Computed values

* intermetallic MgNbAl<sub>4</sub> (F-43m, #216): DFT (r2SCAN) mean density of states in a window of roughly ±0.2 eV centred on E<sub>F</sub> 0.686 states/eV per atom, isotropic shear modulus μ (Hill approximation) 76.67 GPa, aggregate Young's modulus Y (VRH) 186.8 GPa, c<sub>11</sub> 230.2 GPa, c<sub>12</sub> 50.37 GPa, c<sub>44</sub> 68.91 GPa
* Hf3N (P6322): WC mean density of states in a window of roughly ±0.2 eV centred on E<sub>F</sub> 0.423 states/eV per atom
* TiNb<sub>2</sub>MoN<sub>4</sub> (titanium niobium molybdenum nitride) (Pmm2, #25): DFT (r2SCAN) mean density of states in a window of roughly ±0.2 eV centred on E<sub>F</sub> 0.177 states/eV per atom
* intermetallic MnAu<sub>2</sub> (Immm, #71), cell parameters taken from MnPt<sub>2</sub>: DFT-PBEsol mean density of states in a window of roughly ±0.2 eV centred on E<sub>F</sub> 0.475 states/eV per atom, mean carrier speed at the Fermi energy 5.811 10⁵ m/s, spin polarisation in the vicinity of the Fermi level -37.96 %, largest atomic spin magnetic moment 3.588 μB [lab value: unstrained MnAu2 (CaC2 type, I4/mmm): ordered moment = 3 μB (for Mn)]
* intermetallic Ta<sub>2</sub>Mn (P2<sub>1</sub>/m, #11): rev-vdW-DF2 mean density of states in a window of roughly ±0.2 eV centred on E<sub>F</sub> 0.956 states/eV per atom
* intermetallic Ta<sub>8</sub>Au (I4/mmm, #139): DFT (r2SCAN) mean density of states in a window of roughly ±0.2 eV centred on E<sub>F</sub> 0.716 states/eV per atom
* intermetallic HfNbCu (P4/nmm, #129), cell parameters taken from HfMoCu: MS-PBEl mean density of states in a window of roughly ±0.2 eV centred on E<sub>F</sub> 0.747 states/eV per atom
* intermetallic Ba<sub>2</sub>AgCu (R3m, #160): AM05 mean density of states in a window of roughly ±0.2 eV centred on E<sub>F</sub> 0.517 states/eV per atom, mean carrier speed at the Fermi energy 4.405 10⁵ m/s
* GaSiSb (P-3m1, #164): r2SCAN+SOC mean density of states in a window of roughly ±0.2 eV centred on E<sub>F</sub> 0.032 states/eV per atom
* Ta2WCN2 (Cm): revTPSS mean density of states in a window of roughly ±0.2 eV centred on E<sub>F</sub> 0.069 states/eV per atom
* intermetallic TaVNi<sub>6</sub> (Cmmm, #65): r2SCAN+SOC mean density of states in a window of roughly ±0.2 eV centred on E<sub>F</sub> 0.525 states/eV per atom
* intermetallic HfZn<sub>3</sub>Ga<sub>3</sub> (R-3m, #166), cell parameters taken from VZn<sub>3</sub>Ga<sub>3</sub>: WC mean density of states in a window of roughly ±0.2 eV centred on E<sub>F</sub> 0.276 states/eV per atom
* BaRhCoP<sub>2</sub> (barium rhodium cobalt phosphide) (I-4m2, #119), cell parameters taken from BaRhCoAs<sub>2</sub>: r2SCAN+rVV10 mean density of states in a window of roughly ±0.2 eV centred on E<sub>F</sub> 0.548 states/eV per atom, spin polarisation in the vicinity of the Fermi level 35.47 %, largest atomic spin magnetic moment 0.935 μB
* HfNbCr4 (F-43m): MS-B86bl mean density of states in a window of roughly ±0.2 eV centred on E<sub>F</sub> 0.589 states/eV per atom
* intermetallic Ta<sub>6</sub>AgAu<sub>3</sub> (Amm2, #38): DFT-PBEsol mean density of states in a window of roughly ±0.2 eV centred on E<sub>F</sub> 0.623 states/eV per atom
* HfSi (Fm-3m): DFT-PBEsol mean density of states in a window of roughly ±0.2 eV centred on E<sub>F</sub> 0.272 states/eV per atom, mean carrier speed at the Fermi energy 4.458 10⁵ m/s, direction-averaged Drude plasma frequency 2.632 eV, mean ρ<sub>0</sub> × λ over crystal directions 34.95 10⁻¹⁶ Ω m²
* delafossite PdCoO<sub>2</sub> (R-3m, #166), uniaxial strain ε = +0.5% along [0001]: LDA (VWN) mean density of states in a window of roughly ±0.2 eV centred on E<sub>F</sub> 0.196 states/eV per atom, mean carrier speed at the Fermi energy 4.476 10⁵ m/s
* BaAgGa (P4/nmm): r2SCAN+SOC mean density of states in a window of roughly ±0.2 eV centred on E<sub>F</sub> 0.769 states/eV per atom
* Zr6PtIn (Pm-3): DFT (r2SCAN) mean density of states in a window of roughly ±0.2 eV centred on E<sub>F</sub> 1.081 states/eV per atom
* PtPdSi<sub>4</sub> (platinum palladium silicide) (P4/mmm, #123), pressure: 5 GPa: HISS mean density of states in a window of roughly ±0.2 eV centred on E<sub>F</sub> 0.159 states/eV per atom
* intermetallic NbTaAl<sub>6</sub> (C2/m, #12): MS-B86bl mean density of states in a window of roughly ±0.2 eV centred on E<sub>F</sub> 0.153 states/eV per atom
* ZrMoAl6 (P4/mmm): BEEF-vdW mean density of states in a window of roughly ±0.2 eV centred on E<sub>F</sub> 0.409 states/eV per atom
* Ta<sub>4</sub>NbCN<sub>4</sub> (P3m1, #156): LDA (VWN) mean density of states in a window of roughly ±0.2 eV centred on E<sub>F</sub> 0.312 states/eV per atom
* intermetallic SrGa<sub>2</sub>Al<sub>4</sub> (Cmmm, #65): DFT-PBEsol mean density of states in a window of roughly ±0.2 eV centred on E<sub>F</sub> 0.454 states/eV per atom, isotropic shear modulus μ (Hill approximation) 17.33 GPa, aggregate Young's modulus Y (VRH) 47.44 GPa, ν (Hill average) 0.369, polycrystalline longitudinal elastic wave velocity v<sub>l</sub> 4.524 km/s, polycrystalline transverse sound velocity 2.063 km/s
* intermetallic LiPtAl<sub>2</sub> (Fm-3m, #225): MS0 mean density of states in a window of roughly ±0.2 eV centred on E<sub>F</sub> 0.234 states/eV per atom, mean carrier speed at the Fermi energy 10.29 10⁵ m/s
* intermetallic W<sub>8</sub>NbMo (P-1, #2), -4.5% (001) biaxial strain, out-of-plane dimension fixed: DFT (LDA) (remark: doubtful) mean density of states in a window of roughly ±0.2 eV centred on E<sub>F</sub> 0.448 states/eV per atom
* PtGeSi (P-62m, #189): DFT (r2SCAN) (remark: doubtful: it relaxed to a cell whose proportions differ from the given one's by over 8%) mean density of states in a window of roughly ±0.2 eV centred on E<sub>F</sub> 0.414 states/eV per atom
* intermetallic Ta<sub>3</sub>Rh<sub>5</sub> (Cmmm, #65): hybrid DFT (HSE06) mean density of states in a window of roughly ±0.2 eV centred on E<sub>F</sub> 0.457 states/eV per atom
* VTiGe<sub>4</sub> (vanadium titanium germanide) (C2/m, #12): hybrid DFT (HSE06) mean density of states in a window of roughly ±0.2 eV centred on E<sub>F</sub> 0.389 states/eV per atom
* intermetallic V<sub>4</sub>Mo<sub>3</sub> (R-3m, #166): hybrid DFT (HSE06) mean density of states in a window of roughly ±0.2 eV centred on E<sub>F</sub> 0.724 states/eV per atom
* AuCu2In (P4/mmm): DFT (LDA) mean density of states in a window of roughly ±0.2 eV centred on E<sub>F</sub> 0.280 states/eV per atom
* IrPtNiSi3 (R3m), on the lattice of CoPtNiSi3: SG4 mean density of states in a window of roughly ±0.2 eV centred on E<sub>F</sub> 0.438 states/eV per atom